With hybrid DFT (HSE06), we obtain for interstitial C near the interface of SiO2 on the polar faces of 4H-SiC (model 3) (1.3 Å into the amorphous SiO2 from interface 1, the Si face, (0001), of 4H-SiC against SiO2, bonded to 1 O + 1 Si at charge +2, bonded to 1 O + 2 Si at charge -2) (remark: one site in one model; includes a wider rearrangement of the stack; this method missed its lab check) a transition level above valence band of 4H-SiC (+1/0) of 0.36 eV, a transition level below conduction band of 4H-SiC (+1/0) of 2.78 eV, a transition level above valence band of amorphous SiO2 (+1/0) of 2.92 eV, a transition level below conduction band of amorphous SiO2 (+1/0) of 4.55 eV, a transition level above valence band of 4H-SiC (0/-1) of 2.98 eV and a transition level below conduction band of 4H-SiC (0/-1) of 0.16 eV.